When Ru₂GdGe₂ in I4/mmm is calculated with r²SCAN, the Ge 4s PDOS per atom integrated over occupied states is 1.3, the centre of gravity of the occupied Ge 4s states with respect to the Fermi energy is -9.30 eV, the Ge 4p PDOS per atom integrated over occupied states is 2.8 and the centre of gravity of the occupied Ge 4p states with respect to the Fermi energy is -3.50 eV.
When GaPd<sub>6</sub>Sc in Cmmm is calculated with r²SCAN (remark: metallic, and in good metals electrons carry most of the heat), the bulk/shear modulus ratio is 4.41, the longitudinal wave velocity is 4.55 km/s, the v<sub>t</sub> is 1.90 km/s, the mean acoustic wave velocity is 2.14 km/s, the Debye characteristic temperature is 258 K and the minimum lattice thermal conductivity is 0.76 W m-1 K-1.